When a surface Si atom (bonded to 3 O, and to C of the adsorbate; 1.2 Å below the adsorbate-free surface's top heavy atom) beside reacted C2H2 (inserted into a surface Si-O bond) on amorphous SiO₂ with 4.1 OH groups/nm² (coverage 0.69 per nm²) is calculated with r²SCAN+rVV10 (remark: one small patch, and a learned potential made the glass; the surface is metastable, as it has a lower form; other products may be lower), the minimum bond distance r_min(Si–O) is 1.61 Å, the distance from Si to its farthest bonded O neighbor is 1.66 Å and the surface–adsorbate Si–C bond length is 1.84 Å.